formula	symmetry	case	theory	remark	result	observed
HgGeO3	R32	at 6 GPa	LDA	doubtful	mean density of states in a window of roughly ±0.2 eV centred on E$_{F}$ 0.028 states/eV per atom	-
Ge$_{2}$Sc$_{2}$O$_{5}$	No. 164	-	r²SCAN+rVV10	-	m$_{e}$* 0.61 mₑ	-
Ga$_{4}$Te$_{2}$SeS	No. 156	-	PBE+D3(BJ)	-	bulk elastic modulus 30 GPa	-
Al$_{5}$C$_{3}$P	No. 186	-	PBEsol	-	volume 13.2 Å^3/atom	-
WNbS$_{4}$	-	sheet, +4% biaxial strain in its plane	PBEsol	-	mean density of states in a window of roughly ±0.2 eV centred on E$_{F}$ 0.391 states/eV per atom; strain energy 44.74 meV per atom; mean in-plane 2D stress (positive = tensile) 5.625 N/m	-
Mg$_{2}$GeZnO$_{4}$	No. 160	-	PBE	-	volume 10.7 Å^3/atom	-
In$_{3}$P$_{2}$Sb	No. 156	-	PBEsol	-	unit-cell parameter a 4.301 angstrom; c-axis lattice parameter 10.60 angstrom; density 5.165 g/cm^3; average distance from each atom to its closest neighbor 2.587 angstrom	-
SnGeO4	P2/c	+2% biaxial strain in the (001) plane, other dimensions held	PET-MAD-S 1.6 (machine-learned potential)	-	strain energy 12.42 meV per atom; average in-plane stress (tensile positive) 8.994 GPa	-
ZnCd$_{2}$N$_{2}$	No. 139	-1.5% uniaxial strain along [110]	PET-OMAD-S (machine-learned potential)	-	volume 14.3 Å^3/atom	-
InAu$_{2}$	No. 194	on the lattice of Cu2In	PBEsol	-	mean density of states in a window of roughly ±0.2 eV centred on E$_{F}$ 0.154 states/eV per atom	-
VK$_{2}$Ge$_{3}$O$_{9}$	No. 176	-	PBE+U	-	magnetic moment 0.00 μB per atom	-
Mo$_{3}$ZrC$_{2}$N$_{2}$	No. 164	+3% biaxial strain in the (11-20) plane	r2SCAN	-	out-of-plane strain normal to (11$\bar{2}$0) -2.061 %	-
GaAlInScN$_{4}$	No. 74	+0.8% biaxial strain in the (010) plane	PBEsol	-	strain energy 1.815 meV per atom; average in-plane stress (tensile positive) 3.700 GPa	-
CsCl-type ZnY	-	-	r2SCAN	-	mean density of states in a window of roughly ±0.2 eV centred on E$_{F}$ 0.888 states/eV per atom; mean magnitude of the group velocity on the Fermi surface 3.917 10⁵ m/s	-
AlB2-type magnesium diboride	-	-	r2SCAN	-	Debye temperature (elastic) 1076 K	Debye temperature = 920 K (calorimetric, effective value from 300 K specific heat)
Zn$_{5}$Ca	No. 191	-	PBEsol	-	c-axis resistivity–mean free path product 11.14 10⁻¹⁶ Ω m²	-